| Compound | Symmetry | Case | Method | Remark | Result | experimental value |
|---|---|---|---|---|---|---|
| Mg$_{2}$Au$_{3}$Ag$_{4}$ | C2/m, #12 | - | r²SCAN+SOC | - | volume 17 Å³/atom | - |
| Ba$_{2}$MoO$_{4}$ | I4/mmm, #139 | neutral $\mathrm{V_{O}}$ defect (next to 2 Mo), 35-atom cell | HSE06 | - | density of states within about 0.4 eV of the Fermi level 0.354 states/eV per atom | - |
| ordered MgIn$_{4.5}$Ga$_{0.5}$ | P4/mmm, #123 | neutral $\mathrm{In_{i}}$ defect, 24-atom cell, from the pure elements | MACE-MPA-0 (machine-learned potential) | - | formation energy 0.5 eV | - |
| Y$_{4}$Au$_{6}$SiGe | Fmm2, #42 | - | SOGGA | - | density of states within about 0.4 eV of the Fermi level 0.476 states/eV per atom | - |
| Pd$_{2}$Te$_{3}$ | - | (10-10) film, about 11 Å thick, with Se for the outermost Te | r2SCAN | - | density of states within about 0.2 eV of the Fermi level 0.333 states/eV per atom | - |
| K$_{2}$IrBr$_{6}$ (potassium hexabromoiridate(IV)) | C2/m, #12 | neutral $\mathrm{Br_{Ir}}$ defect, 36-atom cell | r2SCAN | - | density of states within about 0.4 eV of the Fermi level 0.377 states/eV per atom; spin polarisation near the Fermi level -20.43 %; largest spin moment on one atom 0.495 μB | - |
| Rh$_{4}$CuZnGa$_{2}$ | P4/mmm, #123 | neutral $\mathrm{Zn_{Rh}}$ defect, 32-atom cell, from the pure elements | BEEF-vdW | doubtful: it includes the strain energy of another functional's geometry | formation energy 0.5 eV | - |
| RuFeRhGa | F-43m | Mn substituting for Ru, 1 in 8 | PBEsol | - | lattice constant a 5.932 Å; mean distance from the doped site to its 8 nearest neighbours 2.565 Å; change in volume per atom -0.295 % | - |
| In$_{2}$AlSb$_{3}$ | Cm, #8 | - | PBEsol | - | lattice constant a 6.420 Å; lattice constant b 5.746 Å; lattice constant c 8.490 Å; density 6.772 g/cm³; mean distance to the nearest neighbour 2.888 Å; β of the conventional cell 103.1 ° | - |
| TaW3Se7Te | P3m1 | neutral W vacancy (site 3 of 3), 48-atom cell | r²SCAN+rVV10 | - | density of states within about 0.4 eV of the Fermi level 0.429 states/eV per atom | - |
| GeS$_{2}$ (germanium disulfide) | I-42d, #122 | - | DD-RSH-CAM | - | computed widest gap near the Fermi level 4.338 eV; computed gap between filled and empty levels 4.338 eV | GeS2 (amorphous): optical gap = 3.15 eV |
| Mn3Si | Fm-3m | Sn substituting for Si, 1 in 8 | r²SCAN+rVV10 | doubtful: the cells may be in different spin or electronic states, so their differences needn't come from the stated change | density of states within about 0.4 eV of the Fermi level 0.664 states/eV per atom; spin polarisation near the Fermi level 29.81 %; net spin moment of the cell 56.61 μB; largest spin moment on one atom 3.167 μB | - |
| Cu2CdSnS3Se | Cm | - | HSE06 | doubtful | computed widest gap near the Fermi level 1.005 eV | - |
| ordered Sn$_{0.25}$Ge$_{0.75}$Te | R3m, #160 | $\mathrm{Al_{Ge}}$ defect, 1 in 12 | LAK | doubtful: it includes the strain energy of another functional's geometry | substitution energy 0.1 eV | - |
| Pt$_{2}$SnSb$_{3}$ | Pm, #6 | - | PET-MAD-S 1.6 (machine-learned potential) | - | bulk modulus 91 GPa | - |
| BaYAgSe$_{3}$ | Cmcm, #63 | (110) slab, 4.0 Å film | r²SCAN+rVV10 | - | ionization potential 4.8 eV | - |
| Co$_{2}$Cu$_{5}$ | Immm, #71 | (100) slab, 6.1 Å film | MS0 | - | magnetic moment 0.5 μB/atom | - |
| K2NiF4-type Ba$_{2}$ZrO$_{4}$ | - | (100) slab, 6.3 Å film | HSE06 | - | surface energy 1.0 J/m2 | - |
| Zn$_{2}$CdS$_{2}$Se | Cmc2$_{1}$, #36 | - | PET-MAD-S 1.6 (machine-learned potential) | - | volume 22 Å³/atom | - |
| CaCo$_{2}$SiP | I4mm, #107 | (100) slab, 5.7 Å film | PBEsol+DMFT | - | largest lasting moment of a d shell in the paramagnet 0.244 μB; largest instantaneous moment of a d shell 1.373 μB; mass enhancement of the quasiparticles 1.397 | - |
| Mg$_{15}$Y | P-6m2, #187 | $\mathrm{Pb_{Mg}}$ defect (site 1 of 5), 1 in 45 | PBEsol | - | substitution energy -0.2 eV | - |
| Zr2CoGe | P21/m | (001) surface, 20.6 Å film | r2SCAN | - | computed band gap 0.0 eV | - |
| Lu2SiO5 | P21/c | Nb substituting for Lu (site 2 of 2), 1 in 8 | r2SCAN | doubtful: two programs disagree under PBEsol | largest spin moment on one atom 1.166 μB | - |
| ordered HgSe$_{0.5}$S$_{0.5}$ | P2$_{1}$/m, #11 | - | mTASK | - | electron effective mass 0.49 m_e | - |